DFT results

| compound | symmetry | case | method | remark | substitutional energy [eV] |
|---|---|---|---|---|---|
| MoSn<sub>2</sub> | No. 140 | aluminum-for-tin substitution (AlSn), substituted fraction x = 1/16 | PBEsol | - | 0.30 |
| B11 TiAu | P4/nmm | Mg substituting for Au, 1 in 16 | PBEsol | - | 0.78 |
| rock salt indium(III) phosphide | - | sulfur-for-phosphorus substitution (SP), substituted fraction x = 1/16 | r2SCAN+SOC | doubtful: it includes the strain energy of another functional's geometry | -1.61 |
| CuAl2-type Ta2Ni | I4/mcm | Li substituting for Ni, 1 in 8 | LDA | doubtful: it includes the strain energy of another functional's geometry | 2.43 |
| Au<sub>2</sub>Ga<sub>2</sub>Sn | No. 194 | silicon-for-gallium substitution (SiGa), substituted fraction x = 1/12 | r²SCAN | - | 0.72 |
| α-GeTe | R3m | Sn substituting for Ge, 1 in 27 | PBEsol | - | -0.25 |
| scheelite-type strontium molybdate | No. 88 | cerium-for-strontium substitution (CeSr), substituted fraction x = 1/4 | r²SCAN | - | -0.02 |
| Zr<sub>2</sub>CuS<sub>4</sub> | No. 141 | zinc-for-copper substitution (ZnCu), substituted fraction x = 1/4 | HSE06 | doubtful: it includes the strain energy of another functional's geometry | -0.07 |
| Rh<sub>5</sub>Al | No. 65 | lead-for-aluminum substitution (PbAl), substituted fraction x = 1/6 | r2SCAN+rVV10+SOC | doubtful: it includes the strain energy of another functional's geometry | 2.38 |
| PtCu3 | Pm-3m | Bi substituting for Cu, 1 in 24 | HSE06 | - | 0.17 |
| monoclinic lithium barium phosphate | - | nitrogen-for-oxygen substitution (NO) (site 2 of 4), substituted fraction x = 1/24 | MACE-MPA-0 (machine-learned potential) | - | 4.62 |
| beta-tungsten diphosphide | - | rhodium-for-tungsten substitution (RhW), substituted fraction x = 1/12 | r²SCAN | - | 0.63 |